B2GP-PLYP-D3(BJ)//ωB97X-D3(BJ) gives the formation of the AsCl2⁺/NCO⁻ ion pair in electron collisions with free AsCl2(NCO) molecules (remark: not checked against measurements) a thermochemical threshold at 0 K of 8.36 eV.
ωB97M-V//ωB97X-D3(BJ) gives the gas-phase dissociative electron attachment e⁻ + RuCp(dmpd) → RuCp⁻ + dmpd (dmpd: 2,4-dimethylpentadienyl) (remark: not checked against measurements; the double hybrid and the other functionals disagree; a ground state's spin is unsure) a thermochemical threshold at 0 K of 4.59 eV.
B2GP-PLYP-D3(BJ)//ωB97X-D3(BJ) gives the gas-phase dissociative ionization e⁻ + MoCp2(NH2) → MoCp(NH2)⁺ + Cp + 2 e⁻ (remark: not checked against measurements) a thermochemical threshold at 0 K of 9.75 eV.
B2GP-PLYP-D3(BJ)//ωB97X-D3(BJ) gives the gas-phase dissociative ionization e⁻ + BF3(thf) → BF2(thf)⁺ + F + 2 e⁻ (thf: tetrahydrofuran) (remark: not checked against measurements) a thermochemical threshold at 0 K of 11.92 eV.
ωB97M-V//ωB97X-D3(BJ) gives the gas-phase dissociative electron attachment e⁻ + WCl5(NHMe) → WCl4(NHMe) + Cl⁻ (remark: not checked against measurements; far from the other functionals) a thermochemical threshold at 0 K of -1.78 eV.
ωB97M-V//ωB97X-D3(BJ) predicts that the gas-phase dissociative ionization e⁻ + InMeI2 → InI2⁺ + CH3 + 2 e⁻ (remark: not checked against measurements) has a thermochemical threshold at 0 K of 9.94 eV.
PBE0-D3(BJ)//ωB97X-D3(BJ) predicts that the gas-phase ion-pair formation e⁻ + nBuOH → nPr⁺ (rearranged) + CH2OH⁻ + e⁻ (parent molecule: 1-butanol) (remark: not checked against measurements) has a thermochemical threshold at 0 K of 11.08 eV.
PBE0-D3(BJ)//ωB97X-D3(BJ) predicts that ion-pair production in the gas phase (e + CH3CF2CH3 → CH3CFCH3⁺ + F⁻ + e) (parent molecule: 2,2-difluoropropane) (remark: not checked against measurements) has a thermochemical threshold at 0 K of 8.91 eV.
B2GP-PLYP-D3(BJ)//ωB97X-D3(BJ) predicts that the gas-phase dissociative electron attachment e⁻ + MoCp(CO)2(NO) → Mo(CO)2(NO)⁻ + Cp (remark: not checked against measurements) has a thermochemical threshold at 0 K of 3.52 eV.
r2SCAN-D4//ωB97X-D3(BJ) gives the gas-phase dissociative ionization e⁻ + HfF4(NHMe2) → HfF4 + HNMe2⁺ + 2 e⁻ (remark: not checked against measurements) a thermochemical threshold at 0 K of 9.13 eV.
B2GP-PLYP-D3(BJ)//ωB97X-D3(BJ) predicts that the loss of Cl⁻ from AuCl(PF3) on gas-phase electron attachment to leave neutral Au(PF3) (remark: not checked against measurements) has a thermochemical threshold at 0 K of 1.00 eV.
B2GP-PLYP-D3(BJ)//ωB97X-D3(BJ) gives the gas-phase dissociative ionization e⁻ + SnMe3Et → SnMe3 + C2H5⁺ + 2 e⁻ (remark: not checked against measurements) a thermochemical threshold at 0 K of 10.85 eV.
r2SCAN-D4//ωB97X-D3(BJ) gives dissociative ionization of gaseous SiF2BrI into SiF2Br + I⁺ + 2 e⁻ by electron impact (remark: not checked against measurements) a thermochemical threshold at 0 K of 13.53 eV.
r2SCAN-D4//ωB97X-D3(BJ) predicts that the gas-phase ion-pair formation e⁻ + SiH3(NHtBu) → SiH2(NHtBu)⁺ + H⁻ + e⁻ (remark: not checked against measurements) has a thermochemical threshold at 0 K of 9.26 eV.
r2SCAN-D4//ωB97X-D3(BJ) gives the gas-phase dissociative electron attachment e⁻ + AlH2(OSiMe3) → AlH(OSiMe3)⁻ + H (remark: not checked against measurements) a thermochemical threshold at 0 K of 2.35 eV.
B2GP-PLYP-D3(BJ)//ωB97X-D3(BJ) predicts that the gas-phase ion-pair formation e⁻ + Mo(NtBu)Me → Mo(NtBu)⁺ + CH3⁻ + e⁻ (remark: not checked against measurements; spin-contaminated) has a thermochemical threshold at 0 K of 8.88 eV.